compound; space group; method; remark; energy of mixing from HfWO5 and HfMoO5 in the Pm structure [meV/atom]
Hf2MoWO10; Cm; r2SCAN+rVV10; doubtful: the cell and its end members may not have kept one structure; 1.218